Simulation summary

[LAK] NiPtAl2 (space group P4/mmm), on the lattice of RuPtAl2: mean density of states in a window of roughly ±0.2 eV centred on EF = 0.403 states/eV per atom, mean Fermi velocity ⟨vF⟩ = 6.979 10⁵ m/s, highest spin magnetic moment among all atomic sites = 0.000 μB
[r2SCAN+D3(BJ)] trigonal Hf2ZrS4Te2 (space group P3m1, No. 156): mean density of states in a window of roughly ±0.2 eV centred on EF = 0.195 states/eV per atom
[DFT (r2SCAN)] η-AuSn4 (space group Ccce, No. 68), -3% uniaxial strain parallel to [100]: mean density of states in a window of roughly ±0.2 eV centred on EF = 0.397 states/eV per atom, axial stress under uniaxial loading (tensile positive) = -2.583 GPa
[DFT (LDA)] Ag: mean density of states in a window of roughly ±0.2 eV centred on EF = 0.255 states/eV per atom, mean Fermi velocity ⟨vF⟩ = 14.39 10⁵ m/s, direction-averaged Drude plasma frequency = 9.365 eV, bulk resistivity × MFP, directional mean = 8.161 10⁻¹⁶ Ω m²; vs experiment: plasma energy = 9 eV (approximate, Drude plasma energy)
[WC] D022 VNi3 (space group I4/mmm, No. 139), under uniaxial strain of +1.6% in the [001] direction, other dimensions fixed: mean density of states in a window of roughly ±0.2 eV centred on EF = 0.693 states/eV per atom, mean Fermi velocity ⟨vF⟩ = 2.675 10⁵ m/s
[DFT-PBEsol] trigonal Sn2GeSi5 (space group P3m1, No. 156), biaxially strained by +0.8% in the (0001) plane (remark: doubtful: the average over energy may be far from the value at the Fermi level itself, and can even change the other way): mean density of states in a window of roughly ±0.2 eV centred on EF = 0.102 states/eV per atom
[hybrid DFT (HSE06)] LaNiAs (space group I41md): mean density of states in a window of roughly ±0.2 eV centred on EF = 0.245 states/eV per atom
[r2SCAN+D3(BJ)+SOC] 1T-VS2: mean density of states in a window of roughly ±0.2 eV centred on EF = 0.330 states/eV per atom, highest spin magnetic moment among all atomic sites = 1.136 μB, largest single-atom μ_orb (magnitude) = 0.018 μB
[DFT (r2SCAN)] tetrataenite (NiFe), biaxially strained by +1.5% in the (110) plane: mean density of states in a window of roughly ±0.2 eV centred on EF = 0.617 states/eV per atom, electron spin polarization in an energy window around EF = -51.72 %, highest spin magnetic moment among all atomic sites = 2.963 μB; vs experiment: unstrained Fe0.5Ni0.5 (alloy, Fm-3m): ordered moment = 2.6 μB (for Fe, neutron diffraction and magnetometry)
[hybrid DFT (HSE06)] CaZnSn (space group P63/mmc): mean density of states in a window of roughly ±0.2 eV centred on EF = 0.088 states/eV per atom
[r2SCAN-L] tetragonal HfNi4 (space group I4/m, No. 87): mean density of states in a window of roughly ±0.2 eV centred on EF = 1.111 states/eV per atom
[DFT-PBEsol] orthorhombic Hf2AlSi2 (space group Immm, No. 71): mean density of states in a window of roughly ±0.2 eV centred on EF = 0.402 states/eV per atom, polycrystalline shear modulus in the Voigt-Reuss-Hill approximation = 86.83 GPa, isotropic Young's modulus in the Voigt–Reuss–Hill (VRH) scheme = 217.6 GPa, direction-averaged Drude plasma frequency = 4.365 eV, bulk resistivity × MFP, directional mean = 15.42 10⁻¹⁶ Ω m², Poisson's ratio (Voigt–Reuss–Hill average) = 0.253